- rhombohedral LaAlO3 (space group R-3c), Hf on Al's site next to a vacancy of Al, in its lowest form at each charge: hybrid DFT (HSE06) (remark: rough, as the host's stress is far from linear; it may have changed its form; not checked against measurements) formation enthalpy change of the defect in charge state -2 with -2% equibiaxial strain in the (001) plane, Fermi energy at the valence-band edge 805 meV